First-principles data

Within SevenNet-l3i5 (machine-learned potential), NaScHf2O6 (space group #121) is found to have an E_f of -3.13 eV/atom.
Within GGA-PBEsol, HfWO5 (space group #5) is found to have a volume of 12.2 Å³ per atom.
Mg3SSe2 (space group #44) was studied in SevenNet-l3i5 (machine-learned potential), where its compression modulus equals 47 GPa.
Mg6ZnS7 (space group #166) (+2% uniaxial strain along [0001]) was studied in PET-OMat-S+D3(BJ) (machine-learned potential), where its volume equals 17.1 Å³ per atom.
Within r²SCAN, VW3 (space group #65) (+2.4% biaxial strain in the (010) plane, other dimensions held) is found to have an electronic density of states near the Fermi level (within about 0.2 eV) of 0.497 states/eV per atom, an average v_F of 5.515 10⁵ m/s and a mean biaxial stress (tension positive) of 13.80 GPa.
hexagonal tantalum diboride (+0.75% biaxial strain in the (0001) plane) was studied in DFT-LDA, where its lowest zone-center optical phonon frequency (negative if imaginary) equals 412.3 1/cm.
A freestanding sheet of ordered GaSe0.5S0.5 (-1% biaxial strain in its plane) was studied in PBE+D3(BJ) (remark: doubtful), where its VBM depth below vacuum equals 6.12 eV.
GeTeO4 (space group #65) (at 20 GPa) was studied in PET-MAD-S 1.6 (machine-learned potential), where its volume equals 10.9 Å³ per atom.
Within PBE+SOC, a freestanding sheet of PtZrTiS6 (+0.75% biaxial strain in its plane) is found to have a VBM depth below vacuum of 6.19 eV.
MoCSi (space group #107) was studied in PET-OMat-S (machine-learned potential), where its lowest zone-center optical phonon frequency (negative if imaginary) equals 189.1 1/cm.
Within vdW-DF, Ti2PdZn (space group #123) is found to have an electronic density of states near the Fermi level (within about 0.2 eV) of 1.059 states/eV per atom and an average v_F of 2.578 10⁵ m/s.
As measured, Nb2CP (P63/mmc) at ambient pressure has a density of 7.09 g/cm³ (theoretical density from lattice parameters). Within r²SCAN, Nb2CP (space group #26) (at 4.5 GPa) is found to have a mass per unit volume of 6.812 g/cc, an average nearest-neighbor distance of 2.185 Å and an average of the 4 shortest interatomic distances from the P site of 2.477 Å.
Within PBE+D3, Na2Ba6BiSbO12 (space group #148) is found to have a m_h* (harmonic average over directions) of 2.543 m₀.
Pt2GeSi (space group P21/m) was studied in r2SCAN+rVV10 (remark: doubtful: it includes the strain energy of another functional's geometry), where its E_f equals -0.59 eV/atom.
Within GGA-PBEsol, ZrMn4Al8 (space group #139) (at 6 GPa) is found to have a volume of 13.4 Å³ per atom.
Within GGA-PBEsol, IrNiGeSi (space group Pmn21) is found to have a theoretical energy band gap of 0.00 eV.
Within DFT-LDA, LaYAl2O6 (space group #123) is found to have a Hill-averaged shear modulus G_H of 150.8 GPa, a VRH Young's modulus of 370.0 GPa, an elastic constant C11 of 401.5 GPa, an elastic constant C12 of 143.2 GPa and an elastic constant C13 of 134.8 GPa.
In2GaAs3 (space group P3m1) was studied in PBE+D3(BJ), where its theoretical energy band gap equals 0.00 eV.
Within MACE-MPA-0+D3(BJ) (machine-learned potential), tetradymite-type Sb2SeTe2 (space group #166) (+2.25% biaxial strain in the (0001) plane, other dimensions held) is found to have an E(ε) − E(0) of 8.132 meV atom⁻¹ and a mean biaxial stress (tension positive) of 1.846 GPa.
Measurements on Ti2AlN (P63/mmc) find a = 2.98, c = 13.61 Å (MAX phase) and a density of 4.3 g/cm³ (hexagonal H phase, calculated from lattice parameters). Within GGA-PBE, H-phase Ti2AlN is found to have a unit-cell edge length a of 2.995 Å, a lattice constant c of 13.64 Å, a mass per unit volume of 4.287 g/cc, an average nearest-neighbor distance of 2.271 Å, a shortest N–neighbor distance in the first coordination shell of 2.083 Å and a longest N bond length in the first coordination shell of 2.083 Å.
Within PBEsol+SOC, LiAg2Al (space group Fm-3m) is found to have an electronic density of states near the Fermi level (within about 0.2 eV) of 0.268 states/eV per atom and an average v_F of 12.15 10⁵ m/s.
MgZn2O3 (space group P3m1) was studied in GGA-PBEsol, where its m_h* (harmonic average over directions) equals 0.728 m₀.
Within GGA-PBEsol, CuScF4 (space group #166) (remark: doubtful) is found to have a m_h* (harmonic average over directions) of 4.788 m₀.
NaH4N3C3O4 (space group #2) was studied in r2SCAN+D3(BJ) (remark: doubtful), where its effective mass of electrons equals 5.13 m₀.